Calculated properties

With LAK ΔSCF on r2SCAN geometries, we obtain for an In atom (with a share of the trapped electrons; neighbours O at 2.14, 2.16, 2.17 and 2.28 Å; nearest metal In at 2.95 Å; 1.53 Å from the defect) at an O vacancy with one H 3.4 Å away (charge -1; as H on metal; the missing O was bonded to 2 In, 1 Ga and 1 Zn; the metals nearest to the vacant site are In at 1.5 Å, In at 1.8 Å, In at 2.6 Å, In at 2.8 Å and Ga at 3.4 Å) in amorphous In-Ga-Zn-O (In:Ga:Zn = 2:3:1) (remark: not checked against measurements; a learned potential made the glass; metals trap two of the electrons, and in HSE06 such forms are almost never as stable as charge +1; without the cell's charged background, about 0.2 eV higher per unit of positive charge) an In 3d binding energy relative to the average for indium in the defect-free film of -0.30 eV.
Calculations on an In atom (neighbours O at 2.02, 2.05, 2.06, 2.22 and 2.30 Å; nearest metal Zn at 2.84 Å; 3.43 Å from the defect) at an O vacancy (charge +2; the missing O was bonded to 2 In and 2 Zn; nearest metals In at 2.2 Å, Zn at 2.5 Å, Zn at 2.5 Å, Zn at 2.9 Å and Zn at 3.2 Å) in amorphous In-Ga-Zn-O (In:Ga:Zn = 5:1:6) with LAK ΔSCF on r2SCAN geometries (remark: not checked against measurements; a learned potential made the glass; includes a lasting rearrangement of the glass; without the cell's charged background, about 0.2 eV higher per unit of positive charge) yield an In 3d binding energy relative to the average for indium in the defect-free film of 0.20 eV.
Calculations on an In atom (with a share of the trapped electrons; neighbours O at 2.15, 2.17, 2.23 and 2.23 Å; nearest metal In at 2.78 Å; 4.21 Å from the defect) at interstitial H (charge -1; as a hydroxyl; nearest metals Ga at 2.3 Å, Zn at 2.5 Å, In at 2.6 Å, In at 2.8 Å and Zn at 2.8 Å) in amorphous In-Ga-Zn-O (In:Ga:Zn = 3:1:2) with r2SCAN ΔSCF (remark: not checked against measurements; a learned potential made the glass; it may ionize in a larger cell; metals trap two of the electrons, and in HSE06 such forms are almost never as stable as charge +1; without the cell's charged background, about 0.2 eV higher per unit of positive charge) yield an In 3d binding energy relative to the average for indium in the defect-free film of -0.60 eV.